With r2SCAN+rVV10//rev-vdW-DF2, we obtain for the reaction Ru(EtCp)2* + O* → Ru(EtCp)* + cyclo[C(CH2CH3)(O)CHCHCHCH]* on Ru(0001) (remark: the same calculation in rev-vdW-DF2 missed its lab check; the path may rise further; only an estimate, as no saddle converged) an E$_a$ relative to separately adsorbed reactants of 1.21 eV.

Calculations on the reaction Mo(PhEt)* + O* → Mo* + cyclo[C(CH2CH3)(O)CHCHCHCHCH]* on Mo(321) (PhEt: ethylbenzene) with optB88-vdW//rev-vdW-DF2 (remark: the same calculation in rev-vdW-DF2 missed its lab check; the saddle is only one stage's, and another may be higher; the barrier may be too low, as DFT didn't follow the whole path; DFT didn't follow the whole path) yield an E$_a$ relative to separately adsorbed reactants of 2.37 eV.

Calculations on the elementary step Al(C$_2$H$_5$)$_3$Cl* + Rh(PF$_3$)$_2$* → Al(C$_2$H$_5$)$_2$Cl* + Rh(C$_2$H$_5$)(PF$_3$)$_2$* on Al/Rh-terminated RhAl(110) with r2SCAN+rVV10//rev-vdW-DF2 (remark: the same calculation in rev-vdW-DF2 missed its lab check; only an estimate, as no saddle converged; further bonds break past the saddle) yield an E$_a$ relative to separately adsorbed reactants of 1.11 eV.

Calculations on the reaction N(CH3)2* + N2H4* → HN(CH3)2* + NH2NH* on Mo/N-terminated β-Mo2N(001) with rev-vdW-DF2 (remark: this method missed its lab check; a lower minimum lies just before the saddle; the top lies below the separated reactants or products) yield an E$_a$ relative to separately adsorbed reactants of -0.19 eV.

Calculations on the reaction Rh(cod)* + O* → Rh* + cyclo[CH(O)CH2CH2CHCHCH2CH2CH]* on Rh(211) (cod: 1,5-cyclooctadiene) with rev-vdW-DF2 (remark: this method missed its lab check; the saddle has no imaginary mode on a rigid slab; the saddle is only one stage's, and another may be higher; DFT didn't follow the whole path) yield an E$_a$ relative to separately adsorbed reactants of 2.66 eV.

Calculations on the reaction Ti(N(CH3)2)2Cl2* + AlH3* → Ti(N(CH3)2)2Cl* + AlH3Cl* on Al-terminated Al3Ti(110) with RPBE//rev-vdW-DF2 yield an E$_a$ relative to separately adsorbed reactants of 0.78 eV.

With r2SCAN+rVV10//rev-vdW-DF2, we obtain for Al(N(CH$_3$)$_2$)2* + TiF$_4$* → Al(N(CH$_3$)$_2$)2F* + TiF$_3$* on the Al-terminated γ-TiAl(110) surface (remark: the same calculation in rev-vdW-DF2 missed its lab check; the slab's lower magnetic state isn't used) an E$_a$ relative to separately adsorbed reactants of 0.48 eV.

Calculations on the elementary step Al(CH$_3$)$_3$* + ScCl$_3$* → Al(CH$_3$)$_3$Cl* + ScCl$_2$* on Al/Sc-terminated Al$_3$Sc(111) with rev-vdW-DF2 (remark: this method missed its lab check; only an estimate, as no saddle converged) yield an E$_a$ relative to separately adsorbed reactants of 1.11 eV.

With r2SCAN+rVV10//rev-vdW-DF2, we obtain for the reaction RuCp2* + H* → Ru(Cp)* + CpH* on Ru/Si-terminated CsCl-type RuSi(110) (remark: the same calculation in rev-vdW-DF2 missed its lab check; the path may rise further; only an estimate, as no saddle converged) an E$_a$ relative to separately adsorbed reactants of 0.19 eV.

Calculations on the reaction MoH2Cp2* + H* → MoH2(Cp)* + CpH* on Si-terminated tetragonal MoSi2(112) with RPBE//rev-vdW-DF2 (remark: the path may rise further; only an estimate, as no saddle converged; further bonds break past the saddle) yield an E$_a$ relative to separately adsorbed reactants of 1.96 eV.

Calculations on Ti(CH$_3$)Cl$_3$* + SiCl$_3$* → Ti(CH$_3$)Cl$_2$* + SiCl$_4$* on C54-TiSi$_2$(111) (Si termination) with rev-vdW-DF2 (remark: this method missed its lab check; only an estimate, as no saddle converged) yield an E$_a$ relative to separately adsorbed reactants of 1.34 eV.

Calculations on the elementary step *H$_2$O + *O → 2 *OH over Ir(211) with rev-vdW-DF2 (remark: this method missed its lab check) yield an E$_a$ relative to separately adsorbed reactants of 0.33 eV.

With optB88-vdW//rev-vdW-DF2, we obtain for the reaction Cu(Cp)* + H* → Cu* + CpH* on Cu(111) (remark: the same calculation in rev-vdW-DF2 missed its lab check; only an estimate, as no saddle converged) an E$_a$ relative to separately adsorbed reactants of 1.29 eV.

With RPBE//rev-vdW-DF2, we obtain for H$_2$* + F* → HF* + H* on Al$_3$Ta (110), Al-terminated surface an E$_a$ relative to separately adsorbed reactants of 1.46 eV.